First-principles data

We ran r2SCAN ΔSCF on an O atom (of a hydroxyl; neighbours Ga at 1.90 Å (which has 4 O), In at 2.32 Å (6 O); H at 0.982 Å; 0.98 Å from the defect) at interstitial H (charge -1; as a hydroxyl; nearest metals Ga at 2.4 Å, Zn at 2.6 Å, In at 2.8 Å, Ga at 3.1 Å and Zn at 3.3 Å) in amorphous InGaZnO4 (remark: a learned potential made the glass; metals trap two of the electrons, and in HSE06 such forms are almost never as stable as charge +1; includes a lasting rearrangement of the glass; without the cell's charged background, about 0.2 eV higher per unit of positive charge) and found that its O 1s XPS binding energy shift vs. the mean over O atoms in the defect-free film is 1.29 eV.